First-principles data

Crystal, Space group, System, Theory, Remark, Energy of substitution [eV]
alpha-PbO2, Pbcn, "Sc substituting for Pb, 1 in 8", rVV10, doubtful: it includes the strain energy of another functional's geometry, -5.3
La₃Rh₂C₂N₃, I4/mmm, "O_C center, 1/10 substitution", MACE-MPA-0 (machine-learned potential), -, -0.7
MoAl4, Cm, "Cu substituting for Mo (10-fold site), 1 in 6", DFT (PBEsol), -, 1.5
Sc4IrPt2Zn, R-3m, "Zr substituting for Sc (8-fold site), 1 in 16", r2SCAN+SOC, doubtful: it includes the strain energy of another functional's geometry, 0.6
ordered Ge₁.₅Si₁.₅N₄, R3, "In_Ge center, 1/6 substitution", DFT (PBEsol), -, 2.7
w-BN, P63mc, "As substituting for N, 1 in 36", DFT-LDA, doubtful: it includes the strain energy of another functional's geometry, 10.3
beta-indium(II) selenide, P6₃/mmc, "Hg_In center, 1/16 substitution", PET-OMat-S+D3(BJ) (machine-learned potential), -, 0.9
ordered CaMg₁.₅Zn₀.₅, R3̄m, "In_Zn center, 1/4 substitution", r2SCAN meta-GGA, -, -0.8